- La2SbP (R-3m): hybrid DFT (HSE06) computed E$_{gap}$ 0.00 eV
- C$_{6}$H$_{4}$N$_{10}$S$_{2}$Zn (C2/c, #15): r²SCAN+rVV10 hole effective mass along the b axis 2.8 m_0, hole mass 7° off the c-axis 19 m_0, hole effective mass at 7° from the normal to the bc plane 39 m_0
- VCr$_{2}$PtN (P4/mmm, #123): DFT (r2SCAN) size of the Cr NMR quadrupolar coupling C$_{Q}$ 16.5 MHz, frequency of the uppermost Cr NQR line 8.28 MHz, V$_{zz}$(N) -1.11 ×10²¹ V/m², asymmetry parameter η of the N EFG tensor 0.00, size of the N NMR quadrupolar coupling C$_{Q}$ 0.548 MHz, frequency of the uppermost N NQR line 0.411 MHz
- Ru5ZnAl6 (Immm): DFT (r2SCAN) reflectance at a wavelength of 450 nm 44 %, reflectance at a wavelength of 550 nm 50 %, reflectance at a wavelength of 633 nm 50 %, reflectance at a wavelength of 650 nm 50 %